Computed values

DFT (r2SCAN) run on Mo3VCuS8 (No. 62) finished: ⟨γ⟩_Wulff = 0.64 J/m^2, largest {hkl} Wulff area fraction = 59 %, equilibrium morphology flatness = 3.66, Wulff shape sphericity Ψ = 0.70, formation energy of a 5 nm nanoparticle = -0.804 eV per atom
r2SCAN+rVV10 run on chalcopyrite LiGaTe2 (I-42d) finished: ⟨γ⟩_Wulff = 0.45 J/m^2, largest {hkl} Wulff area fraction = 47 %, equilibrium morphology flatness = 1, elongation of the equilibrium morphology = 1.08, Wulff shape sphericity Ψ = 0.93, formation energy of a 5 nm nanoparticle = -0.608 eV per atom
DFT (r2SCAN) run on K2B3N4H (No. 14) finished: ⟨γ⟩_Wulff = 0.52 J/m^2, largest {hkl} Wulff area fraction = 39 %, equilibrium morphology flatness = 1.51, elongation of the equilibrium morphology = 2.31, Wulff shape sphericity Ψ = 0.76, formation energy of a 5 nm nanoparticle = -0.886 eV per atom
DFT (r2SCAN) run on PbW9As2 (No. 123) finished: ⟨γ⟩_Wulff = 0.76 J/m^2, largest {hkl} Wulff area fraction = 76 %, equilibrium morphology flatness = 6.53, elongation of the equilibrium morphology = 1, Wulff shape sphericity Ψ = 0.55, formation energy of a 5 nm nanoparticle = 0.231 eV per atom
DFT (r2SCAN) run on SrRuO5 (No. 2), face: (0 0 1) finished: ⟨γ⟩_Wulff = 0.50 J/m^2, largest {hkl} Wulff area fraction = 39 %, equilibrium morphology flatness = 1.82, Wulff shape sphericity Ψ = 0.87, formation energy of a 5 nm nanoparticle = -1.396 eV per atom, relative area of the {001} form in the equilibrium morphology = 39 %
DFT (r2SCAN) run on Ta (No. 223) finished: ⟨γ⟩_Wulff = 2.68 J/m^2, equilibrium morphology flatness = 1, elongation of the equilibrium morphology = 1, Wulff shape sphericity Ψ = 0.98, formation energy of a 5 nm nanoparticle = 0.394 eV per atom; vs experimental value: Ta (Im-3m): mean surface energy 2.5 J/m² (at the melting point)
DFT (r2SCAN) run on NaHf4B6Bi2 (P-3m1) finished: ⟨γ⟩_Wulff = 0.35 J/m^2, largest {hkl} Wulff area fraction = 84 %, equilibrium morphology flatness = 9.59, elongation of the equilibrium morphology = 1, Wulff shape sphericity Ψ = 0.45
DFT (r2SCAN) run on L12 Al3Ti finished: ⟨γ⟩_Wulff = 1.09 J/m^2, largest {hkl} Wulff area fraction = 96 %, equilibrium morphology flatness = 1, elongation of the equilibrium morphology = 1, Wulff shape sphericity Ψ = 0.86, formation energy of a 5 nm nanoparticle = -0.262 eV per atom
DFT (r2SCAN) run on Zr3GeO8 (No. 121) finished: ⟨γ⟩_Wulff = 1.54 J/m^2, largest {hkl} Wulff area fraction = 30 %, equilibrium morphology flatness = 1.12, elongation of the equilibrium morphology = 1, Wulff shape sphericity Ψ = 0.95, formation energy of a 5 nm nanoparticle = -3.137 eV per atom
r2SCAN+rVV10 run on Rb4Si5O12 (No. 81) finished: ⟨γ⟩_Wulff = 0.28 J/m^2, largest {hkl} Wulff area fraction = 85 %, equilibrium morphology flatness = 1, elongation of the equilibrium morphology = 2.89, Wulff shape sphericity Ψ = 0.72, formation energy of a 5 nm nanoparticle = -2.696 eV per atom
DFT (PBEsol) run on Ti29S30 (No. 8) finished: ⟨γ⟩_Wulff = 1.20 J/m^2, largest {hkl} Wulff area fraction = 51 %, equilibrium morphology flatness = 1.9, elongation of the equilibrium morphology = 1.18, Wulff shape sphericity Ψ = 0.80, formation energy of a 5 nm nanoparticle = -1.457 eV per atom
DFT (r2SCAN) run on La3O7N (No. 65) finished: ⟨γ⟩_Wulff = 0.34 J/m^2, largest {hkl} Wulff area fraction = 70 %, equilibrium morphology flatness = 1.26, elongation of the equilibrium morphology = 1.54, Wulff shape sphericity Ψ = 0.80, formation energy of a 5 nm nanoparticle = -2.610 eV per atom
DFT (r2SCAN) run on Ta8Ni33Te8 (P4mm) finished: ⟨γ⟩_Wulff = 0.41 J/m^2, largest {hkl} Wulff area fraction = 84 %, equilibrium morphology flatness = 9.02, elongation of the equilibrium morphology = 1, Wulff shape sphericity Ψ = 0.46
r2SCAN+rVV10 run on Pt2Sr3Sb2I (No. 166) finished: ⟨γ⟩_Wulff = 0.67 J/m^2, largest {hkl} Wulff area fraction = 30 %, equilibrium morphology flatness = 1.84, elongation of the equilibrium morphology = 1, Wulff shape sphericity Ψ = 0.90, formation energy of a 5 nm nanoparticle = -1.119 eV per atom
r2SCAN+rVV10 run on Cs3Sc4Se8 (R-3m) (remark: with most of the surface rearranged) finished: ⟨γ⟩_Wulff = 0.41 J/m^2, equilibrium morphology flatness = 1.02, elongation of the equilibrium morphology = 1, Wulff shape sphericity Ψ = 0.93, formation energy of a 5 nm nanoparticle = -1.699 eV per atom
r2SCAN+rVV10 run on InBaCl (No. 166) finished: ⟨γ⟩_Wulff = 0.42 J/m^2, largest {hkl} Wulff area fraction = 43 %, equilibrium morphology flatness = 2.16, elongation of the equilibrium morphology = 1, Wulff shape sphericity Ψ = 0.84, formation energy of a 5 nm nanoparticle = -1.616 eV per atom
r2SCAN+rVV10 run on Ti6KSb8 (No. 191) finished: ⟨γ⟩_Wulff = 0.47 J/m^2, largest {hkl} Wulff area fraction = 65 %, equilibrium morphology flatness = 3.97, elongation of the equilibrium morphology = 1, Wulff shape sphericity Ψ = 0.68, formation energy of a 5 nm nanoparticle = -0.366 eV per atom
DFT (PBEsol) run on CsSe4S5 (No. 2) finished: ⟨γ⟩_Wulff = 0.12 J/m^2, largest {hkl} Wulff area fraction = 30 %, equilibrium morphology flatness = 1.16, elongation of the equilibrium morphology = 1.65, formation energy of a 5 nm nanoparticle = -0.148 eV per atom
DFT (r2SCAN) run on NbGeSb (No. 129) finished: ⟨γ⟩_Wulff = 1.26 J/m^2, largest {hkl} Wulff area fraction = 26 %, equilibrium morphology flatness = 1.39, elongation of the equilibrium morphology = 1, Wulff shape sphericity Ψ = 0.93, formation energy of a 5 nm nanoparticle = -0.177 eV per atom
DFT (r2SCAN) run on Ba2WMoO8 (I-4) finished: ⟨γ⟩_Wulff = 0.52 J/m^2, largest {hkl} Wulff area fraction = 52 %, equilibrium morphology flatness = 1.21, elongation of the equilibrium morphology = 1, Wulff shape sphericity Ψ = 0.92, formation energy of a 5 nm nanoparticle = -2.748 eV per atom
r2SCAN+rVV10 run on Mn2MgBaKAs3 (No. 129) finished: ⟨γ⟩_Wulff = 0.44 J/m^2, largest {hkl} Wulff area fraction = 61 %, equilibrium morphology flatness = 3.95, elongation of the equilibrium morphology = 1, Wulff shape sphericity Ψ = 0.69, formation energy of a 5 nm nanoparticle = -0.798 eV per atom
DFT (r2SCAN) run on V2NbTlO8 (No. 11) finished: ⟨γ⟩_Wulff = 0.18 J/m^2, largest {hkl} Wulff area fraction = 64 %, equilibrium morphology flatness = 3.9, elongation of the equilibrium morphology = 1.02, formation energy of a 5 nm nanoparticle = -2.400 eV per atom
r2SCAN+rVV10 run on Sn5Se8 (No. 166) finished: ⟨γ⟩_Wulff = 0.27 J/m^2, largest {hkl} Wulff area fraction = 48 %, equilibrium morphology flatness = 1.69, elongation of the equilibrium morphology = 1, Wulff shape sphericity Ψ = 0.85, formation energy of a 5 nm nanoparticle = -0.342 eV per atom
DFT (r2SCAN) run on Cd2Cu9La (No. 194) finished: ⟨γ⟩_Wulff = 1.30 J/m^2, largest {hkl} Wulff area fraction = 32 %, equilibrium morphology flatness = 1, elongation of the equilibrium morphology = 1.04, Wulff shape sphericity Ψ = 0.97, formation energy of a 5 nm nanoparticle = 0.041 eV per atom